Computed values

When CoPt2Al4 (P2/m, monoclinic) is calculated with r2SCAN, the calculated energy band gap is 0.0 eV.
We ran MS-B86bl on the Ni_Cr defect in WCr2 (Fd-3m, cubic) (1 out of 16) (remark: doubtful: it includes the strain energy of another functional's geometry) and found that its substitution energy E_sub is -0.3 eV.
We ran PBEsol on Bi substituting for Pt in PtCu3 (Pm-3m) (1 in 8) and found that its substitution energy E_sub is 1.3 eV.
When La2PdCuGe2 (P-6m2, hexagonal) is calculated with r2SCAN, the cell parameter a is 4.313 Å and the unit-cell edge length c is 8.451 Å.
When Hf6NiSe2 (P-62m, hexagonal) is calculated with r2SCAN, the volume per atom is 19 A^3/atom.
When the (100) surface of HfTaAu (P4/nmm) (8.6 Å film) is calculated with PBEsol, the calculated energy band gap is 0.0 eV.
When the (010) surface plane of Zr2Ta3Ge4 (P2_1/c, monoclinic) (film thickness 3.5 Å) is calculated with r2SCAN+SOC, the electronic DOS in a window of about ±0.2 eV centered on the Fermi energy is 0.870 states/eV per atom.
We ran r2SCAN+rVV10 on the (100) surface plane of HfZrSn (P4/nmm, tetragonal) (film thickness 10.2 Å) and found that its calculated energy band gap is 0.0 eV.
When MgNbOsGa (F-43m, cubic) is calculated with TASK, the calculated largest energy gap near the Fermi level is 0.703 eV and the calculated energy separation between the highest filled and lowest empty states is 0.703 eV.
When Ta4Rh (I4/m, tetragonal) is calculated with r2SCAN+D3(BJ)-ATM, the electronic DOS in a window of about ±0.2 eV centered on the Fermi energy is 0.632 states/eV per atom.
We ran PBEsol+SOC on FeCoPt (I4mm) and found that its electronic DOS in a window of about ±0.2 eV centered on the Fermi energy is 1.147 states/eV per atom, its highest spin moment of any atom is 2.705 μ_B and its maximum absolute site-resolved orbital moment m_orb is 0.064 μ_B.
We ran MACE-MPA-0+D3(BJ) (machine-learned potential) on the Cl_Te defect (site 1 of 3) in Sr6SeTe5 (C2/m, monoclinic) (1 out of 15) and found that its substitution energy E_sub is -0.6 eV.
When the (10-10) surface of CaZnGe (P-62m) (11.9 Å film) is calculated with BEEF-vdW, the vacuum work function is 3.0 eV.
We ran r2SCAN on Sr2AlGeBi (P2_1/m, monoclinic) and found that its volume per atom is 33 A^3/atom.
When SrGaTaO5 (C2/c, monoclinic) is calculated with MACE-MPA-0+D3(BJ) (machine-learned potential), the lowest optical phonon frequency at Γ (imaginary shown as negative) is 61.78 1/cm.
We ran PBEsol on Zr6Ru2PtSi6 (Immm, orthorhombic) and found that its calculated energy band gap is 0.0 eV.
We ran HISS on a nanosheet of TiP2O6F2 (P-3m1, trigonal) (3-layer) and found that its valence band maximum below the vacuum level is 9.8 eV.
We ran DSH on K2TaNbO6 (Cm, monoclinic) and found that its calculated largest energy gap near the Fermi level is 4.484 eV and its calculated energy separation between the highest filled and lowest empty states is 4.484 eV. Measurements on KTa0.5Nb0.5O3 (alloy) find a band gap of 3.6 eV.
We ran r2SCAN on O substituting for Cl in Rb2NbCl6 (Fm-3m) (1 in 24) and found that its electronic DOS in a window of about ±0.4 eV centered on the Fermi energy is 0.691 states/eV per atom.
When the neutral V_Ba defect (12-fold site) in Ba6RhSb2 (P31m, trigonal) (cell size N_atoms = 27) is calculated with HSE06, the electronic DOS in a window of about ±0.4 eV centered on the Fermi energy is 0.601 states/eV per atom.
When Ga substituting for Au in HfAuAg (P4/nmm) (1 in 8) is calculated with r2SCAN, the electronic DOS in a window of about ±0.4 eV centered on the Fermi energy is 0.392 states/eV per atom.
When Sn2Pb3SeTe4 (I4/mmm, tetragonal) is calculated with r2SCAN, the calculated energy band gap is 0.2 eV.
When Hf5Ti3Ru2 (P1) is calculated with OFR2 (remark: doubtful: it includes the strain energy of another functional's geometry), the ΔEf is -0.3 eV per atom.
We ran HSE06 on the (10-10) surface of TiPdIn (P-62m) (11.0 Å film) and found that its magnetization M is 0.3 μB per atom.